Simulation summary

Compound, Case, Theory, Remark, Result
2H-MoSe2 (P63/mmc) with 12.5% of the Mo atoms replaced by Ta (2.0×10²¹ cm⁻³), "bulk layered host at its undoped r2SCAN+rVV10 lattice constants, regularly spaced neutral dopants, without spin-orbit effects", HSE06 on r²SCAN+rVV10 geometries, "not checked against measurements; unreliable, as the coarse k-mesh may polarize the carriers falsely", spin splitting of the valence band edge (minority minus majority) 0.148 eV; spin splitting of the conduction band edge (minority minus majority) 0.022 eV
2H-MoSe2 (P63/mmc) with 6.25% of the Se atoms replaced by I (2.0×10²¹ cm⁻³), "bulk layered host at its undoped r2SCAN+rVV10 lattice constants, regularly spaced neutral dopants, without spin-orbit effects", HSE06 on r²SCAN+rVV10 geometries, "not checked against measurements; unreliable, as the coarse k-mesh may polarize the carriers falsely; its carriers are neither clearly free nor bound", spin splitting of the valence band edge (minority minus majority) 0.116 eV
bulk ZnO (P63mc) in which cerium occupies 2.78% of the zinc positions (impurity density 1.2×10²¹ cm⁻³), "neutral dopants in periodic images, cell of undoped host at r2SCAN, Cs, no SOC", HSE06 on r²SCAN geometries, "not checked against measurements; another form is close in energy, and other methods may prefer it; unreliable, as the coarse k-mesh may polarize the carriers falsely", spin splitting of the valence band edge (minority minus majority) -0.011 eV; spin splitting of the conduction band edge (minority minus majority) -0.199 eV